Q: What does ωB97M-V/SMD//B3LYP-D4 with 12 explicit outer waters give for the aqueous equilibrium [Cr(H2O)6]³⁺ + I⁻ ⇌ [CrI(H2O)5]²⁺ + H2O (remark: this method missed its lab check; the method's mean absolute error on like measurements is 2.5 log units)?
A: The log10 of the binding constant at 25 °C is -4.8 and the standard Gibbs energy of reaction at 25 °C is 27.3 kJ/mol.